Calculated properties

Task: estimate the PBEsol result for the (001) surface of rock-salt ZnO [Fm-3m] (10.7 Å film).
Answer: mean NN distance 2.122 Å, vertical distance between the film's topmost and bottommost nuclei 8.575 Å and shortest interatomic distance 2.105 Å

Q: What does PBEsol give for a 2D form of Bi2Sb2SeTe5?
A: The cell length a is 4.242 Å, the lattice parameter b is 7.366 Å and the z_max − z_min of the atomic positions is 7.469 Å.

Q: What does PBEsol give for a cubic Mo4GaS8(001) slab (14.5 Å film)?
A: The surface formation energy is 0.5 J/m².

Task: estimate the MACE-MPA-0 (machine-learned potential) result for AlGa2BNP3 [Pm, no. 6].
Answer: polycrystalline longitudinal elastic wave velocity vl 5.850 km/s, aggregate shear-wave velocity VS 3.250 km/s and θD^el 428.8 K

Task: estimate the AM05 result for W2HfTiO8 [Cmm2, no. 35].
Answer: density of electronic states g(E) within roughly 0.4 eV on either side of the Fermi level 0.418 states/eV per atom

Q: What does PBEsol+D3(BJ) give for Na4SiGeS4O2 [Cm]?
A: The theoretical band gap is 2.4 eV.

Task: estimate the MACE-MPA-0 (machine-learned potential) result for RuPdZnPb [P4mm, no. 99].
Answer: volume 17 Å^3/atom

Q: What does HSE06 give for neutral chromium on the manganese site in manganese thiochromite [I41/amd, no. 141] (28-atom cell)?
A: The largest atomic spin magnetic moment is 4.260 Bohr magnetons.